Simulation summary

crystal	symmetry	method	remark	result
NbFeIr$_{6}$	#187	r2SCAN	not the ground state	net spin moment 0.42 μB/atom
InGaNBi	#6	r2SCAN	-	average volume per atom 22.2 Å³/atom
Rb$_{2}$InScS$_{4}$	#164	PBEsol	-	electron effective mass 0.88 m_e
RbNaCdSe$_{2}$	#119	mBEEF	-	average volume per atom 30.1 Å³/atom